Calculated properties

- HfSiO$_{4}$ (#141), manganese atom occupying a hafnium lattice site, charge +2, spin 5/2, about Cs symmetry, nucleus: O with 1 Si at 1.63 Å and 2 Hf at 2.14 to 2.24 Å, 5.12 Å from the atom with the most spin, mean of 2 alike: r²SCAN on HSE06 geometries (remark: in a test radical the isotropic part was over 25% off the all-electron value) isotropic ¹⁷O hyperfine coupling a -2.70 MHz, axial ¹⁷O hyperfine coupling b (A∥ = a + 2b) -2.40 MHz
- otherwise uncovered Si$_{0.5}$Ge$_{0.5}$(001)-2×1, commensurate with the silicon lattice at −2.0% strain, reaction AlCl2* → AlCl* + Cl* (decomposition of an adsorbed fragment; the group's Cl moves to a surface Si atom that is two bonds from its site, and its Al atom bonds to a surface Si atom that is bonded to its site) at the two atoms of one dimer (Si-AlCl2 and Si-Cl), 2.36 nm² cell: HSE06-D3(BJ)//r²SCAN+rVV10 (remark: r2SCAN+rVV10 missed its lab check on barriers; one random arrangement of the alloy; the surface rearranged as it relaxed) activation barrier 0.10 eV, reverse barrier -0.01 eV
- wz-CdS (P6_3mc) with 1.39% I substitution on the S sublattice, 2.8×10²⁰ cm⁻³, periodic array of neutral dopants, at the undoped r2SCAN+rVV10 lattice, no spin-orbit coupling: LAK on r²SCAN geometries (remark: not checked against measurements) band velocity relative to the undoped band's (corrected for the array's band folding, at the Fermi surface) 1, spectral weight kept by the unfolded band (at the Fermi surface) 99 %, share of the band on I (at the Fermi surface) 0.6 %, share of the band on the replaced atom before doping (at the Fermi surface) 0.7 %
- antipolar orthorhombic ZrO$_{2}$ (space group Pbca) in which aluminum and silicon substitute for 6.25% and 3.12% of the cations, respectively, and 1.56% of the oxygen sites are left empty to compensate, stress-free, one quasi-random Zr29Al2SiO63 cell: r²SCAN+rVV10 effective coordination number of Al 5.7, mean bond length of Al 1.965 Å, effective coordination number of Zr 6.7, mean bond length of Zr 2.140 Å, effective coordination number of Si 4.0, mean bond length of Si 1.660 Å
- H/Si(110) at a coverage of one H on every top-layer Si atom, etch step H2O2(g) → H2O (near the surface, with no covalent bond to it) + O (on the site's own Si and its neighbour Si), with the surface's Si-Si (the named bond) parted (the first reaction of H2O2 near the Si-Si chain bond of (*Si)(*SiH)2Si(OH)), 1.25 nm² cell: HSE06-D3(BJ)//r²SCAN+rVV10 (remark: a structure isn't fully relaxed; its k-points omit Γ, so the gap may be too wide) calculated gap of the thin slab with its surface states (at the transition state) 1.33 eV
- layered hexagonal (held flat) GaN with Ca on 16.7% of the cation sites and Ti on 16.7% of the cation sites, clamped to the wurtzite phase's (0001) plane at 0% biaxial strain, one quasi-random Ga32Ca8Ti8N48 cell: r²SCAN+rVV10 mean Bader charge of Ga 1.66 e, mean Bader charge of Ca 1.41 e, mean Bader charge of Ti 2.04 e, mean Bader charge of N -1.68 e
- HfZrO$_{4}$ (#7), fluorine atom occupying an oxygen lattice site adjacent to a silicon atom occupying a hafnium lattice site, polar orthorhombic phase, Hf and Zr in alternate (001) planes, charge +1, at a 3-fold site of O, C1 symmetry, local vibrational mode: the 3rd highest of 3, mostly of atoms other than the defect's Si and F: DFT (r2SCAN) (remark: its lab check passed, but had no case like this) isotope shift of the harmonic wavenumber (³⁰Si in place of ²⁸Si at the defect's Si) -0.7 cm-1
- a single W adatom on Al(111) with In in a quarter of its top layer: r²SCAN+rVV10 (remark: this method missed its lab check on metal adatoms; the adatom is metastable, as it's lower once it enters or rearranges the surface; functionals disagree on its spin; the added element's arrangement is assumed) adsorption energy from the free atom (negative if bound) -4.716 eV
- 2H-MoSe$_{2}$ (space group P63/mmc) with Cl replacing 1% of the Se atoms (3.2×10²⁰ cm⁻³), bulk layered crystal, periodic array of neutral dopants, at the undoped r2SCAN+rVV10 lattice, site symmetry 3m, no spin-orbit coupling: LAK on r²SCAN+rVV10 geometries (remark: not checked against measurements; another form is close in energy, and other methods may prefer it; its carriers are neither clearly free nor bound) shift on doping of the lowest level into which the conduction band edge splits (majority spin) -0.095 eV, spectral weight of the lowest level into which the conduction band edge splits (majority spin) 48 %, shift on doping of the second-lowest level into which the conduction band edge splits (majority spin) 0.011 eV, spectral weight of the second-lowest level into which the conduction band edge splits (majority spin) 40 %
- clean NiAl(110) surface with an adsorbed Nb_3 cluster, lowest flat-lying form: r²SCAN+rVV10 shortest Nb-Nb distance within the cluster 2.48 Å, shortest distance to a surface Ni atom 2.51 Å, net Bader charge on the cluster 0.34 e, net Hirshfeld spin moment on the cluster 0.1 μB, adhesion energy against the free cluster frozen in this shape (positive if bound) 8.95 eV
- the reaction Co(CO)3(NO)* → Co(CO)2(NO)* + CO* on Si-terminated CoSi2(111) precovered with 2.7 N(CH3)2 per nm², 1.12 nm² cell: RPBE//rev-vdW-DF2 (remark: DFT didn't follow the whole path; the clean surface's value is doubtful; it binds differently on the clean surface) energy of the transition state less that on the clean surface, both relative to the gas 0.81 eV
- fluorinated bixbyite Y2O3(111), with 3.1 F per nm², reaction YI* + F* + SiI4(g) → YI2* + SiFI3(g) at a top Y atom (originally bonded to 3 O and 3 F), 1.94 nm² cell: HSE06-D3(BJ)//r²SCAN+rVV10 (remark: not checked against measurements; a state may be metastable) reaction energy of the ligand's uptake -0.44 eV
- bare tetragonal SrTiO3(001), TiO2-ended, ordered monolayer of the alcohol C8H18O (R-OH → RO* + H*, R = octyl, H* on a surface anion), 4.95 molecules per nm², 3 per cell: optB88-vdW on rev-vdW-DF2 geometries (remark: not checked against measurements) reaction energy per molecule (from the uncoated surface and the gas, negative if favourable) -2.21 eV
- a parallel bilayer of GaS in AbbA BccB stacking, at +2% biaxial strain, sites lettered from the bottom, anions in capitals: rev-vdW-DF2 (remark: not checked against measurements) interlayer spacing between the facing atomic planes 3.097 Å, electrostatic potential step (vacuum above minus below) -11.0 mV, interlayer shear mode of rigid layers 16.8 cm-1, interlayer breathing mode of rigid layers 30.3 cm-1, mean electrostatic potential at the upper layer's atoms minus the lower's -11.1 mV
- gallium vacancy in the vicinity of the interface between a pseudomorphic Al$_{0.25}$Ga$_{0.75}$N layer and GaN(0001), 4.2 Å into the Al0.25Ga0.75N from interface 1, the Ga face, (0001), of GaN against Al0.25Ga0.75N, at a site bonded to 4 N: hybrid DFT (HSE06) (remark: one site in one model) net spin moment (charge state -1) 2 μB, shortest distance across the vacancy, N-N (charge state -1) 3.47 Å, largest Hirshfeld spin of one atom, on N (charge state -1) 0.73 μB
- CO adsorbed on Si-terminated Mo3Si(110) precovered with 3.0 CO per nm², 1.35 nm² cell: rev-vdW-DF2 (remark: this method missed its lab check on clean surfaces) adsorption energy (negative if bound) -1.65 eV, change in adsorption energy from the clean surface (positive if weaker) 0.03 eV
- hydroxylated α-cristobalite SiO$_{2}$(101) (single silanols, 4.9 OH/nm²), band of the scissor of CH2 bonded to C and Mo (one mode per cell) at the reacting site after the step O-MoCl4* + AlEt3 → O-MoEtCl3* + AlEt2Cl (earlier: MoCl5 binds at O-H and loses Cl as HCl), 1.6 nm² cell: DFT-PBEsol (remark: such values missed their lab check in r2SCAN+rVV10; another conformer than in r2SCAN+rVV10; the product may have lower forms) harmonic wavenumber 1355 cm-1
- intermediate in the gas-phase ligand-exchange reaction CuI + BCl$_{3}$ → CuCl + BCl$_{2}$I, singlet, with both the old and the new bonds: PBE0-D3(BJ)//ωB97X-D3(BJ) (remark: not checked against measurements) enthalpy at 298 K relative to the separated reactants -32.8 kJ/mol
- single Co atom adsorbed at a close-packed step of Ir(100): transition-state theory on RPBE with r²SCAN+rVV10's prefactor (remark: the same calculation in r2SCAN+rVV10 missed its lab check on barriers; the prefactor is assumed, and may be tenfold off) rate per path of descending the step by exchange (25 °C) 5.8e-12 s⁻¹, rate per path of descending the step by exchange (100 °C) 3.8e-07 s⁻¹, rate per path of descending the step by exchange (250 °C) 0.12 s⁻¹, rate per path of descending the step by exchange (400 °C) 130 s⁻¹
- 5-fold site on the GaF$_{3}$(01-12) surface, reaction Ga* + 3 F* + 3 C2H6(g) → Ga vacancy + Ga(C2H5)3(g) + 3 HF(g) at a top Ga atom (originally bonded to 5 F), 2.01 nm² cell: HSE06-D3(BJ)//r²SCAN+rVV10 (remark: r2SCAN+rVV10 missed its lab check on which materials etch) overall reaction energy per atom removed 7.12 eV
- Co atom dissolved interstitially in amorphous MgAl$_{2}$O$_{4}$, charge +2, Fermi level at mid-gap, mean over cells' lowest sites: DFT (r2SCAN) (remark: not checked against measurements; a learned potential made the glass) solution energy (against bulk Co) 1.87 eV, solution energy (against a free Co atom) -2.76 eV
- AlN, gallium atom occupying an aluminum lattice site adjacent to a zinc atom occupying an aluminum lattice site, charge 0, spin 1/2, about Cs symmetry, nucleus: N with 2 Al at 1.85 Å, 1 Ga at 1.95 Å and 1 Zn at 1.96 Å, 3.23 Å from the atom with the most spin: DD-PBE0 on HSE06 geometries isotropic ¹⁴N hyperfine coupling a 3.57 MHz, axial ¹⁴N hyperfine coupling b (A∥ = a + 2b) 4.02 MHz, quadrupole coupling eQVzz/h of ¹⁴N 1.52 MHz, net spin on the atom (in its Voronoi cell) 0.075 electrons
- interstitial Mn atom in amorphous hydrogenated silicon nitride, a-SiN:H, containing 20 at.% H, mean over cells' lowest sites: DFT (r2SCAN) (remark: not checked against measurements; the glass is a bond-switching model; the guest binds to a flaw of the glass in some cells; inside a band) transition level above valence band (+3/+2) -0.54 eV
- Ga$_{3}$AlP$_{4}$ (#215), chromium atom occupying an aluminum lattice site, an ordered alloy: r²SCAN with HSE06 band edges (remark: less sure for a partly filled d or f shell; this method missed its lab check) transition level above valence band (+1/0) 0.61 eV, transition level below conduction band (+1/0) 1.67 eV, transition level above valence band (0/-1) 1.37 eV, transition level below conduction band (0/-1) 0.91 eV